Simulation summary

PBEsol predicts that Rb3KS2 [P-4m2] has an elastic Debye temperature θ_D of 174.4 K.

PBEsol predicts that Al1 In1 S2 [C2/m] has an elastic Debye temperature θ_D of 257.0 K.

PBEsol predicts that Sb1 Ti1 Zn2 [I4̄m2] has an elastic Debye temperature θ_D of 380.6 K.

PBEsol predicts that CuInSiTe4 [I-4] has an elastic Debye temperature θ_D of 183.1 K.

PBEsol predicts that RbSnP [R3m] has an elastic Debye temperature θ_D of 220.8 K.

r2SCAN gives Ti1 W1 [P4/nmm] an elastic Debye temperature θ_D of 318.5 K.

MACE-MPA-0 (machine-learned potential) predicts that Ag1 Al4 In2 Li5 Se12 [I4̄] has an elastic Debye temperature θ_D of 237.0 K.

PBEsol gives Ir1 Mo1 Pt1 [I4mm] an elastic Debye temperature θ_D of 393.2 K.

PBEsol predicts that Cd1 Mg1 Se5 Zn3 [R3m] has an elastic Debye temperature θ_D of 238.2 K.

PET-OMat-S+D3(BJ) (machine-learned potential) predicts that Cd2 K2 S4 Sr1 [C2/m] has an elastic Debye temperature θ_D of 219.1 K.

PBEsol gives Al4 Sb5 Sc1 [I4̄] an elastic Debye temperature θ_D of 212.8 K.

r2SCAN gives Al2 C1 V6 [Immm] an elastic Debye temperature θ_D of 568.4 K.

PET-OMAD-S (machine-learned potential) gives Hf1 Pt1 Si1 [Imm2] an elastic Debye temperature θ_D of 330.1 K.

PBEsol gives Ag1 B1 Pd2 [R3m] an elastic Debye temperature θ_D of 255.9 K.

PBEsol gives Hf1 In4 O8 [C2/m] an elastic Debye temperature θ_D of 342.8 K.

PBEsol gives Ga2 Mg1 O3 Se1 [P1] an elastic Debye temperature θ_D of 356.7 K.

WC gives H6 K2 Ti1 [P6̄2m] an elastic Debye temperature θ_D of 522.5 K.

PBEsol predicts that RePt3 [I4/mmm] has an elastic Debye temperature θ_D of 363.5 K.

r2SCAN predicts that Ge1 O8 Sn3 [C2/m] has an elastic Debye temperature θ_D of 586.8 K.

PBEsol predicts that Bi5 Se12 Ti2 [C2/m] has an elastic Debye temperature θ_D of 169.9 K.

PET-OMAD-S (machine-learned potential) predicts that Mg5 N2 Sb2 Sr1 [I4/mmm] has an elastic Debye temperature θ_D of 442.1 K.

PET-OMat-S (machine-learned potential) gives V4Ir6AlIn [I4/mmm] an elastic Debye temperature θ_D of 363.4 K.

PBEsol gives F1 H2 Na3 [P3̄m1] an elastic Debye temperature θ_D of 488.0 K.

HSE12s predicts that Bi2 Eu1 Mn2 [P3̄m1] (remark: not the ground state) has an elastic Debye temperature θ_D of 189.4 K.